HISS gives Au3Li (P4/mmm) a computed electronic band gap of 0.00 eV.

PET-OMat-S (machine-learned potential) gives Mn2B2Si (Cmmm) (under biaxial strain of -1.6% in the (001) plane) (remark: doubtful: it relaxed to a cell whose proportions differ from the given one's by over 8%) a V/N of 8.7 Å³/atom.